Simulation summary

formula	space group	method	mean first-shell distance at the Se site [Å]
CuNbSe3	C2/m	r2SCAN	2.472
C4Se6	#14	rVV10	1.893
Nb2Mg3Se8	#12	HSE06	2.616
In2Bi2Sb2Se9	#12	r²SCAN+D3(BJ)	2.882
Zn4Pb3Se7	#8	HSE06	2.542
NbGa4Se8	#12	r2SCAN	2.553